Q: What does DFT (r2SCAN) give for a CsMo3S3(0001) slab in P63/m (8.8 Å film)?
A: The ionization potential is 4.1 eV.

Q: What does r2SCAN+D4 give for a γ-TeO2(100) slab in P212121 (10.7 Å film)?
A: The ionization potential is 6.9 eV.

Q: What does Hartree-Fock give for Mo substituting for Ti in BaTiO3 in Amm2 (1 in 8)?
A: The net spin moment of the cell is 2 μB and the largest spin moment on one atom is 1.383 μB.

Task: estimate the DFT (r2SCAN) result for the (100) surface of LaZnRhGe2 in I-4m2 (6.2 Å film).
Answer: density of states within about 0.2 eV of the Fermi level 0.614 states/eV per atom

Q: What does GAM give for Si substituting for Ge (9-fold site) in LaRh6Ge4 in P-6m2 (8.33% Si)?
A: The density of states within about 0.4 eV of the Fermi level is 0.425 states/eV per atom.

Task: estimate the HISS result for LiTiIrSi in F-43m.
Answer: computed widest gap near the Fermi level 2.174 eV and computed gap between filled and empty levels 2.174 eV

Q: What does DFT-PBEsol give for a slab model of the (100) surface of Ta3W2Mo (about 8 Å thick (on the ordered crystal's own axes))?
A: The work function is 4.0 eV.

Task: estimate the DFT (LDA) result for half-Heusler LuPtSb.
Answer: computed gap between filled and empty levels 0.000 eV